1. WHfC (P3m1, #156): DFT-PBE density of states within about 0.2 eV of the Fermi level 0.357 states/eV per atom, mean Fermi velocity 2.225 10⁵ m/s
2. cinnabar-type CdTe, (10-10) surface plane, thickness t = 5.2 Å: DFT-r2SCAN ionization potential 5.55 eV [experimental value: CdTe (phase not stated): ionisation energy = 5.78 eV (p-type, quoted as hole affinity)]